bare m-HfO2(001) surface, surface Hf atom (bonded to 4 O, and to O of the adsorbate; 0.8 Å below the adsorbate-free surface's top heavy atom) beside reacted iPrOH (split into C3H7O (on Hf) and H (on O)), areal coverage of 0.95 per square nanometer by HSE06 ΔSCF on r2SCAN+rVV10 geometries (remark: its lab check passed, but had no case like this; the surface is metastable, as it has a lower form; its calibration, in a metal, may not carry over; other products may be lower; less sure for a transition metal in a compound) -> Hf 4f7/2 binding energy (referenced to the vacuum level of the adsorbate-free surface, calibrated to one measured line) 21.75 eV